DFT results

PBEsol+SOC run on Nb2Cr3Si [R-3m, No. 166] finished: density of states within about 0.4 eV of the Fermi level = 0.678 states/eV per atom
MS-PBEl run on Ba6GaSb2 [P-62m, No. 189] finished: density of states within about 0.4 eV of the Fermi level = 0.934 states/eV per atom
DFT (LDA) run on Ta4BP [I422, No. 97] finished: density of states within about 0.4 eV of the Fermi level = 0.487 states/eV per atom
DFT-PBEsol run on Cd4SSe3 [C2/m, No. 12], neutral Se vacancy (site 1 of 2), 32-atom supercell (remark: doubtful: it relaxed to a cell whose proportions differ from the given one's by over 8%) finished: density of states within about 0.4 eV of the Fermi level = 0.109 states/eV per atom
DFT-r2SCAN run on Mg4Ir2GeSi [P-6m2], Al substituting for Ge, 1 in 4 finished: density of states within about 0.4 eV of the Fermi level = 0.300 states/eV per atom
DFT-PBEsol run on RhCo4 [P-6m2, No. 187], substitutional Zn on the Co site (site 4 of 5), 12.5% Zn-doped finished: density of states within about 0.4 eV of the Fermi level = 1.034 states/eV per atom, spin polarisation near the Fermi level = -24.75 %, net spin moment of the cell = 12.27 μB, largest spin moment on one atom = 1.862 μB
r²SCAN+SOC run on PtCu2Al [I-4m2], neutral Cu-on-Pt antisite, 32-atom cell finished: density of states within about 0.4 eV of the Fermi level = 0.336 states/eV per atom
AM05 run on Sc4SiAsS2 [P2/m, No. 10], substitutional Zn on the Si site, sublattice concentration 1/4 finished: density of states within about 0.4 eV of the Fermi level = 0.363 states/eV per atom
SOGGA run on Cu3Sn [I4/mmm, No. 139], neutral Cu vacancy (site 1 of 2), 32-atom supercell finished: density of states within about 0.4 eV of the Fermi level = 0.270 states/eV per atom
mBEEF run on cubic Laves phase TiCr2, substitutional Na on the Ti site, sublattice concentration 1/8 finished: density of states within about 0.4 eV of the Fermi level = 0.885 states/eV per atom
rMS-RPBEl run on Co2HfSi2 [I4/mmm, No. 139], substitutional Li on the Hf site, sublattice concentration 1/5 finished: density of states within about 0.4 eV of the Fermi level = 0.426 states/eV per atom
DFT (LDA) run on Ti2AlN [R3m, No. 160], neutral Ti vacancy (site 2 of 2), 28-atom supercell finished: density of states within about 0.4 eV of the Fermi level = 0.477 states/eV per atom
DFT-PBEsol run on LaNi8P2 [C2/m, No. 12], neutral Ni vacancy (next to 9 Ni and 2 P), 33-atom supercell finished: density of states within about 0.4 eV of the Fermi level = 0.799 states/eV per atom
DFT-r2SCAN run on MnNi2Al3 [P4/mmm, No. 123], substitutional Tl on the Al site (13-fold site), sublattice concentration 1/12 finished: density of states within about 0.4 eV of the Fermi level = 0.442 states/eV per atom, spin polarisation near the Fermi level = -2.31 %, net spin moment of the cell = 12.3 μB, largest spin moment on one atom = 3.338 μB
DFT-r2SCAN run on SnMoTe4 [P-6m2, No. 187], neutral Sn-on-Te antisite defect (next to 3 Sn), 24-atom supercell (remark: doubtful) finished: density of states within about 0.4 eV of the Fermi level = 0.298 states/eV per atom
MGGAC run on RuWO5 [Pmma], neutral O vacancy (next to 2 O, 1 Ru and 2 W), 28-atom cell finished: density of states within about 0.4 eV of the Fermi level = 0.214 states/eV per atom
DFT-r2SCAN run on TcBr3 [Pmmn, No. 59] finished: density of states within about 0.4 eV of the Fermi level = 0.861 states/eV per atom
HSE12s run on ZrAuGe2 [P4/nmm, No. 129], substitutional Si on the Ge site (next to 4 Ge and 4 Zr), sublattice concentration 1/16 finished: density of states within about 0.4 eV of the Fermi level = 0.362 states/eV per atom
HISS run on TaNb2WCo8 [P3m1, No. 156], substitutional vanadium on the Nb site (next to 12 Co, 1 Nb and 3 W), sublattice concentration 1/6 finished: density of states within about 0.4 eV of the Fermi level = 0.705 states/eV per atom
mBEEF run on LaIr2SnGe [Cmme], Pt substituting for Ir (5-fold site), 1 in 12 finished: density of states within about 0.4 eV of the Fermi level = 0.512 states/eV per atom
DFT-HSE06 run on Co3AuSb12 [R-3, No. 148] finished: density of states within about 0.4 eV of the Fermi level = 0.291 states/eV per atom
r²SCAN+SOC run on HfZrTa2Ge2 [I4mm, No. 107], substitutional W on the Ta site, sublattice concentration 1/10 finished: density of states within about 0.4 eV of the Fermi level = 0.386 states/eV per atom
OFR2 run on Y2ScWHf3N8 [C2/m, No. 12] finished: density of states within about 0.4 eV of the Fermi level = 0.303 states/eV per atom
DFT-r2SCAN run on Sc3AsTe3 [P21/m, No. 11], substitutional Se on the As site, sublattice concentration 1/4 finished: density of states within about 0.4 eV of the Fermi level = 0.203 states/eV per atom
MS0 run on Ba5Ga2Al3Sn [P-6m2, No. 187] finished: density of states within about 0.4 eV of the Fermi level = 0.425 states/eV per atom
DFT-PBEsol run on C54 TiSi2 [Fddd, No. 70], substitutional Be on the Si site, sublattice concentration 1/24 finished: density of states within about 0.4 eV of the Fermi level = 0.415 states/eV per atom
AM05 run on ZrCrAlC [P-6m2, No. 187], neutral Al vacancy (18-fold site), 32-atom supercell finished: density of states within about 0.4 eV of the Fermi level = 0.677 states/eV per atom, spin polarisation near the Fermi level = 14.20 %, net spin moment of the cell = 12.42 μB, largest spin moment on one atom = 1.734 μB
r²SCAN+SOC run on La2Ir4RhGe3 [P-4m2, No. 115] finished: density of states within about 0.4 eV of the Fermi level = 0.553 states/eV per atom
MVS run on perovskite SmVO3 finished: density of states within about 0.4 eV of the Fermi level = 0.702 states/eV per atom, spin polarisation near the Fermi level = 98.00 %, largest spin moment on one atom = 5.244 μB
HSEsol run on NbRh [P4/mmm, No. 123] finished: density of states within about 0.4 eV of the Fermi level = 0.732 states/eV per atom
HSEsol run on Ca2Cu2AsSb [P-6m2, No. 187], neutral Cu vacancy (next to 3 As), 24-atom supercell finished: density of states within about 0.4 eV of the Fermi level = 0.119 states/eV per atom
MS0 run on B2 VRu, substitutional Lu on the vanadium site, 6.25% Lu-doped finished: density of states within about 0.4 eV of the Fermi level = 1.250 states/eV per atom